1. SiH3SiH adsorbed on Si-terminated ZrSi2(021) (axes c < a < b): optB88-vdW//rev-vdW-DF2 (remark: the same calculation in rev-vdW-DF2 missed its lab check; a bond is so stretched that an adsorbate may be little more than its pieces) formation energy ΔEf with respect to gaseous SiH₄ and H₂ -1.05 eV
2. interstitial oxygen in amorphous indium gallium zinc oxide (In:Ga:Zn = 3:1:1), at a site where it rests at charge 0 as a peroxide ion, with O bonded to In at 2.16 Å, In at 2.19 Å, and O bonded to In at 2.16 Å, In at 2.19 Å, Zn at 2.48 Å, Fermi level at the conduction band minimum, against ½O2: HSE06 (remark: a learned potential made the glass; not checked against measurements, and a related check on crystals missed; a single hole may be bound too weakly; one site in one model) E_form, charge state -1 0.40 eV